Simulation summary

- tetragonal Pb3MgSe4 (space group I4/mmm, No. 139): MACE-MPA-0 (machine-learned potential) elastic constant C44 14.04 GPa, ν_VRH 0.298, polycrystalline longitudinal sound velocity 3.260 km/s, S-wave velocity of the polycrystalline material 1.750 km/s, Debye temperature from elastic constants 191.2 K
- hexagonal AgZrPd2 (space group P63/mmc, No. 194): EAM (force field) elastic constant C44 21.86 GPa, ν_VRH 0.441, polycrystalline longitudinal sound velocity 4.091 km/s, S-wave velocity of the polycrystalline material 1.327 km/s, Debye temperature from elastic constants 170.3 K
- tetragonal Ta8Sn (space group I4/mmm, No. 139): PET-OMat-S (machine-learned potential) elastic constant C44 83.13 GPa, ν_VRH 0.352, polycrystalline longitudinal sound velocity 3.967 km/s, S-wave velocity of the polycrystalline material 1.897 km/s, Debye temperature from elastic constants 239.4 K
- trigonal Si5Ge6C (space group P3m1, No. 156): PET-OMAD-S (machine-learned potential) elastic constant C44 41.73 GPa, ν_VRH 0.263, empirical Vickers hardness estimate 7.023 GPa, polycrystalline longitudinal sound velocity 5.915 km/s, S-wave velocity of the polycrystalline material 3.355 km/s, Debye temperature from elastic constants 411.2 K
- hexagonal Zr4AuHgC2 (space group P-6m2, No. 187): PET-OMAD-S (machine-learned potential) elastic constant C44 42.77 GPa, ν_VRH 0.309, polycrystalline longitudinal sound velocity 4.548 km/s, S-wave velocity of the polycrystalline material 2.393 km/s, Debye temperature from elastic constants 309.8 K
- Fe6GaIn (space group P4/mmm): SevenNet-0 (machine-learned potential) elastic constant C44 82.96 GPa, ν_VRH 0.354
- hexagonal MnNi3 (space group P63/mmc, No. 194): r2SCAN meta-GGA (remark: doubtful) elastic constant C44 68.93 GPa, ν_VRH 0.309, polycrystalline longitudinal sound velocity 5.757 km/s, S-wave velocity of the polycrystalline material 3.026 km/s, Debye temperature from elastic constants 449.4 K
- tetragonal Sr2CdPBi (space group P4/mmm, No. 123): PET-MAD-S 1.6 (machine-learned potential) elastic constant C44 14.56 GPa, ν_VRH 0.253, polycrystalline longitudinal sound velocity 3.502 km/s, S-wave velocity of the polycrystalline material 2.013 km/s, Debye temperature from elastic constants 206.8 K